Li$_{8}$O$_{6}$Zr (R-3) was studied in rigid-ion Morse (force field), where its V/N equals 9.1 Å³ per atom.